{"formula": "Na2CdPuSe4", "sg": "P2/m", "xc": "r2SCAN+rVV10", "energy separation to the next valence band of the same spin [eV]": 0.06}